When safflorite (cobalt diarsenide) [No. 58] (after r2SCAN structural relaxation, unit cell with c < a < b) is calculated with PBEsol + Boltzmann transport with a constant mean free path (remark: the same calculation in r2SCAN missed its lab check; a component's sign depends on the scattering that is assumed; so anisotropic that a polycrystal's value can lie far from the mean), the low-field ordinary Hall constant at 295 K for a field applied along the a direction (positive if hole-like) is 0.279 ×10⁻¹⁰ m³/C, the initial slope dρ_H/dB of the ordinary Hall resistivity for B ∥ b at 295 K (negative if electron-like) is -0.086 ×10⁻¹⁰ m³/C, the low-field ordinary R$_{H}$ (295 K, H ∥ c) is -0.419 ×10⁻¹⁰ m³/C and the orientationally averaged weak-field ordinary Hall coefficient at 295 K is -0.075 ×10⁻¹⁰ m³/C.